Task: estimate the DD-PBE0 on HSE06 geometries result for As substituting for Ga in wurtzite GaN [P63mc] (charge +1, spin 1/2, about C3v symmetry, nucleus: Ga with 4 N at 1.93 to 1.99 Å, 5.17 Å from the atom with the most spin, mean of 3 alike) (remark: this charge is never the stable one).
Answer: ⁶⁹Ga quadrupole coupling constant 19.1 MHz and N↑ − N↓ in the atom's Voronoi cell 0.009 electrons